## 2H-gallium phosphide, Ga-site Ti (TiGa), 1/18 substitution
HSE06+SOC results
net spin moment of the cell: 1 μB
largest spin moment on one atom: 0.806 μB
largest orbital moment on one atom, in size: 0.031 μB

## SnRhMnTi (space group #216), Mn-site Fe (FeMn), 1/8 substitution
GGA-PBEsol results
remark: doubtful: the moment doesn't fit the electron count, so bands are partly filled on this k-mesh
net spin moment of the cell: 1.222 μB
largest spin moment on one atom: 1.349 μB

## GaSc<sub>2</sub>Y<sub>2</sub>N<sub>5</sub> (space group #160), Sc-site Mn (MnSc) (site 2 of 2), 1/6 substitution
GGA-PBEsol results
net spin moment of the cell: 2 μB
largest spin moment on one atom: 2.260 μB

## TlNaRb<sub>2</sub>F<sub>6</sub> (space group #225), Tl-site Pb (PbTl), 1/4 substitution
optB88-vdW results
net spin moment of the cell: 1 μB
largest spin moment on one atom: 0.304 μB

## Al<sub>5</sub>InSc<sub>2</sub>N<sub>8</sub> (space group #6), neutral Al vacancy defect (VAl) (site 2 of 5), supercell size: 32 atoms
r2SCAN+D3(BJ)-ATM results
net spin moment of the cell: 3 μB
largest spin moment on one atom: 0.632 μB

## americium oxychloride (space group #129), neutral O vacancy defect (VO), supercell size: 24 atoms
GGA-PBEsol results
net spin moment of the cell: 50 μB
largest spin moment on one atom: 5.430 μB

## wurtzite InAs (space group P63mc), Cr substituting for In, 1 in 18
r2SCAN+rVV10 results
net spin moment of the cell: 2.992 μB
largest spin moment on one atom: 3.194 μB

## silver thiophosphate (space group #31), Ag-site Se (SeAg) (site 1 of 2), 1/12 substitution
r²SCAN results
net spin moment of the cell: 1 μB
largest spin moment on one atom: 0.247 μB

## Co<sub>2</sub>Ta (space group #227), Ta-site Sc (ScTa), 1/8 substitution
r²SCAN results
remark: doubtful
net spin moment of the cell: 22.98 μB

## FeRb<sub>2</sub>I<sub>4</sub> (space group #4), neutral I vacancy defect (VI) (site 1 of 4), supercell size: 28 atoms
r²SCAN results
net spin moment of the cell: 15 μB
largest spin moment on one atom: 3.438 μB

## layered antiperovskite Li<sub>7</sub>O<sub>2</sub>Br<sub>3</sub>, neutral Br vacancy defect (VBr) (12-fold site), supercell size: 24 atoms
r2SCAN+D3(BJ)-ATM results
net spin moment of the cell: 1 μB
largest spin moment on one atom: 0.035 μB

## Pb<sub>4</sub>SSe<sub>3</sub> (space group #123), Se-site As (AsSe) (site 2 of 2), 1/12 substitution
GGA-PBEsol results
remark: doubtful
net spin moment of the cell: 0.253 μB
largest spin moment on one atom: 0.042 μB